Calculated properties

PBEsol gives an interstitial S atom (S<sub>i</sub>) in bixbyite indium sesquioxide (in the lowest form on its migration path) (remark: a rival form or path lies close; not checked against measurements) a lowest principal value of the defect elastic dipole, q = +2, Fermi energy at the valence-band maximum (expansion positive) of 13.4 eV, a second-largest principal value of the elastic dipole tensor P<sub>ij</sub> at q = +2 with the Fermi level at the valence band edge (positive sign for expansion) of 21.5 eV and a maximum eigenvalue of the elastic dipole tensor P<sub>ij</sub> for q = +2 and E<sub>F</sub> = E<sub>VBM</sub> (positive = expansive) of 26.4 eV.
B2GP-PLYP-D3(BJ)//ωB97X-D3(BJ) gives the gas-phase ion-pair formation e⁻ + NiF(dmap) → Ni(dmap)⁺ + F⁻ + e⁻ (dmap: 1-dimethylamino-2-propoxo) (remark: not checked against measurements) a thermochemical reaction threshold ΔE(0 K) of 8.39 eV.
ωB97X-D3(BJ) predicts that the gas-phase reaction H2O + SiH(NH2)3 → H2 + Si(OH)(NH2)3 (second reactant: a molecular model of a hydride on nitride; surface modeled: silicon nitride) has a H–O bond distance (reacting bond, first reactant) of 0.96 Å, a Mayer bond order of the first reactant's reacting hydrogen–oxygen bond of 1.00, a reacting Si-H bond distance in reactant 2 of 1.49 Å, a Si–H Mayer bond order in the second reactant (reacting bond) of 0.95 and a net atomic charge of Si in the second reactant from Hirshfeld analysis of 0.42 e.
transition-state theory on ωB97M-V//r²SCAN+rVV10 predicts that imidazole adsorbed on methylated amorphous SiO<sub>2</sub> with 2.8 × 10¹⁴ Si-CH<sub>3</sub>/cm² and 1.4 × 10¹⁴ OH/cm² (SiOCH model) (1.45 nm² cell) (remark: not checked against measurements; one patch of a glass that a learned potential made; the slab may have a lower form) has an E<sub>a</sub>(molecular desorption, 250 °C) in the Arrhenius rate law of 0.97 eV, a base-10 logarithm of the rate constant for desorption of the intact molecule in s⁻¹ at 150 °C of 6.0, a base-10 logarithm of the rate constant for desorption of the intact molecule in s⁻¹ at 250 °C of 8.2, a base-10 logarithm of the rate constant for desorption of the intact molecule in s⁻¹ at 350 °C of 9.7 and a base-10 logarithm of the rate constant for desorption of the intact molecule in s⁻¹ at 450 °C of 10.7.
HSE06 predicts that an O vacancy (charge +1; the missing O was bonded to 3 In and 1 Ga; nearest metals In at 2.1 Å, In at 2.2 Å, In at 2.5 Å, Ga at 3.2 Å and Ga at 3.2 Å) in amorphous In-Ga oxide (In:Ga = 1:1) (remark: not checked against measurements; a learned potential made the glass) has an energy relative to the average of the two neighboring charge states (positive if this form is never stable) of 0.98 eV.
r2SCAN gives purple gold (Fm-3m) (fluorite-type structure, in tension along [110], other stresses relaxed) a small-strain Young's modulus of 118 GPa.
ωB97X-D3(BJ) predicts that gaseous MoO2(SiCl2F)F (remark: a species has a lower, rearranged form) has a dipole moment μ of 1.26 D.
HISS predicts that a-HfO<sub>2</sub>/a-InGa<sub>3</sub>Zn<sub>2</sub>O<sub>8</sub> interface with a nearby oxygen vacancy (4.0 Å into the amorphous InGa3Zn2O8 from interface 2, at a site bonded to 1 Ga + 3 In) (remark: one site in one model; one charge is only metastable; the glass itself may hold the carrier; the defect moves or rebonds away from this site; includes a wider rearrangement of the stack; not converged with the cell's size; a lower structure may be missing; the same calculation in HSE06 missed its lab check) has an E<sub>t</sub> − E<sub>v</sub> (+2/+1), a-InGa<sub>3</sub>Zn<sub>2</sub>O<sub>8</sub> of 3.87 eV.
ωB97M-V/SMD//B3LYP-D4 predicts that the wet-etch step in which HF and H<sub>3</sub>O⁺ in water jointly break the Al-O bond of the Al<sub>2</sub>O<sub>3</sub> cluster model Al(OH)F(H<sub>2</sub>O)-OAl(OH)<sub>2</sub>(H<sub>2</sub>O) (3 further explicit waters, etchant at 1 mol/L, its parts already together, a path on which the metal first binds the new group) (remark: this method missed its lab check; includes the metal's uptake of water; the metal may hold too few waters; forms with a further bridge, which can be much lower, were left out) has an electronic energy of the entrance-channel complex relative to the separated-reactant asymptote of -167.6 kJ/mol, a TS1 electronic energy relative to infinitely separated reactants (Al-F bond forming, H transferring) of -109.5 kJ/mol, a ΔE<sub>elec</sub> (separated reactants → INT, bond intact, new metal-bound group other than H2O) of -188.3 kJ/mol, an electronic energy change from the isolated reactants to transition state 2 (Al-O bond dissociation) of -143.1 kJ/mol and an E<sub>elec</sub>(PC) rel. to isolated reactants of -158.1 kJ/mol.
r²SCAN+rVV10 predicts that the etch step (*Si)2(*SiF)SiF + MeOH(g) → (*Si)2(*SiF)Si(OCH3) + HF(g) (MeOH replacing F) on dimerized Si(100)-(2×1) with one terminal Si-F bond per dimer atom (1.18 nm² cell) (remark: this method missed its lab check on barriers) has a forward barrier from the adsorbed state of 0.86 eV, a ΔE<sub>TS</sub> vs. isolated reactants of 0.27 eV, a reverse activation energy relative to the adsorbed products of 0.73 eV and a maximum energy increase from any state to any later state along the reaction path, counting desorption of 0.86 eV.
rev-vdW-DF2 on r²SCAN+rVV10 geometries gives the reaction Si-N + H2S → Si-SH + H-N of one molecule with one Si-N bond in Si<sub>3</sub>N<sub>4</sub> (amorphous) (at one 1.82 Å bond picked for a low transition state, with the attacked Si bonded to 4 N, and the leaving N to 3 Si at angles of 90° and 134° to the bond) (remark: barely checked against measurements; a learned potential made the glass; other bonds change too; probably about 0.2 eV too low, to judge by coupled cluster on molecules; the highest of 2 saddles) a transition-state energy relative to the gas-phase molecule and pristine glass of 3.32 eV.
rev-vdW-DF2 predicts that boron interstitial in the subsurface region of Al<sub>3</sub>Ta(110) (Al-terminated) (1.4 B atoms/nm², most stable site up to 2.15 Å deep) has a B vib. freq. (fixed host, min. of 3 modes) of 548 cm-1, a frequency ν of the second stiffest of the three localized B modes with the host held fixed of 609 cm-1 and a highest of the three vibrational frequencies of B (host atoms fixed) of 770 cm-1.
harmonic transition-state theory on RPBE//rev-vdW-DF2 gives the reaction SiF2CH3* → CH3* + SiF2* on Si-terminated C54-TiSi2(111) a log10(k<sub>1</sub>/s⁻¹), forward step, T = 200 °C of 4.6, a log10(k<sub>1</sub>/s⁻¹), forward step, T = 300 °C of 5.9, a log10(k<sub>1</sub>/s⁻¹), forward step, T = 400 °C of 6.8 and a log10 k<sub>b</sub> (s⁻¹ per site, unit coverages) at 300 °C of 9.5.
rev-vdW-DF2 gives RhI<sub>3</sub> adsorbed at the Si-terminated (011) face of MnP-structured RhSi, with axes b < a < c a vibrational zero-point energy change accompanying adsorption of 0.02 eV, a q<sub>Bader</sub>(ads) of -0.67 e, a work-function difference between the surface with and without the adsorbate, one adsorbate per 1.58 nm² of 0.41 eV and a highest unscaled harmonic adsorbate frequency ω<sub>max</sub> of 242 cm-1.
r2SCAN gives a Zn atom (bonded to 4 O; 2.78 Å from the defect) (the higher in shift of 2 such) at an O vacancy holding two H (charge 0; as two H on metals; the missing O was bonded to 1 In and 3 Zn; nearest metals Zn at 1.9 Å, Zn at 2.1 Å, In at 2.1 Å, Zn at 2.8 Å and Zn at 3.3 Å) in amorphous oxide with a metal composition of In:Ga:Zn = 3:1:1 (remark: not checked against measurements; a learned potential made the glass; with the core hole its sign may differ) a Zn 1s XPS binding energy shift (initial-state approximation) referenced to the mean of all Zn sites in the defect-free film of 0.27 eV and an initial-state Zn 1s core-level shift (CLS) from the same atom's binding energy in the pristine structure of 0.13 eV.
transition-state theory on ωB97M-V//r²SCAN+rVV10 predicts that the reaction Ru(tmm)(CO)3 → Ru(tmm)(CO)2* + CO (Ru(tmm)(CO)3 = tricarbonyl(trimethylenemethane)ruthenium) at a full inhibitor layer of ethanol (bound by EtOH + OH* → C2H5O* + H2O; 5.4 per nm²), less one molecule per cell, on amorphous Al2O3 with 7.2 OH per nm² (1.11 nm² cell, gas at 10 Pa) (remark: not checked against measurements; a product has no bond to the surface, and might desorb; no saddle was found; one patch of a glass that a learned potential made; the products lie above the transition state; the slab has a lower form; with estimated vibrations) has a log10(r<sub>net</sub> / s⁻¹) per site at 150 °C, competing reactions neglected of -17.3, a log10(r<sub>net</sub> / s⁻¹) per site at 250 °C, competing reactions neglected of -13.9 and a log10(r<sub>net</sub> / s⁻¹) per site at 350 °C, competing reactions neglected of -11.5.